Computed values

formula  symmetry  system  method  remark  computed band gap [eV]  experiment
ordered Hf0.5Ti0.5Ag  P4mm, tetragonal  superlattice, 1/1 stacking  SCAN  -  0.00  -
TaAsP  Cm  -  optB88-vdW  -  0.00  -
ordered K0.5Na0.5CdSb  P-3m1, trigonal  -  HSE  -  0.56  -
MgCu2SnTe4  P-42m, tetragonal  -  HSE  -  0.00  -
MgAlB4  P6/mmm, hexagonal  superlattice, 1/1 stacking  N12-SX  -  0.00  MgAlB4 (phase not stated): band gap 0 eV (a metal, no gap)
Rb2Pb2AsBi  P3m1  -  TM  doubtful  0.16  -
ordered Ga0.5Al0.5Se0.5S0.5  -  2D sheet, 180°-twisted bilayer, Se-on-S stacking  PBEsol+D3(BJ)  -  1.34  -
Te2As2S  -  2D sheet  HSE06+D3  -  1.36  -
RbAlP  C2/m, monoclinic  -  HSE  -  1.22  -
Al2SeSBrCl  Pm, monoclinic  superlattice, 1/1 stacking  HSE06+D3  -  3.62  -
Sc2TaNbN4  R3m  1 + 1 superlattice  PBEsol+DMFT  -  0.00  -
strontium dicarbide (SrC2)  C2/m, monoclinic  -  B3LYP  -  4.22  -
Mo3Cd  Pm-3n  -  r²SCAN  -  0.00  -
TaAgCu2  I4/mmm  -  v2-sregTM  -  0.00  -
Hg5ZnSeSTe4  P3m1, trigonal  superlattice, 1/1 stacking  GGA-PBEsol  -  0.00  -
ZrSeS  R-3m, rhombohedral  superlattice, 2/2 stacking  HSE12s  -  1.23  ZrSeS (P-3m1): band gap 1.46 eV (single crystal, n-type, approximate)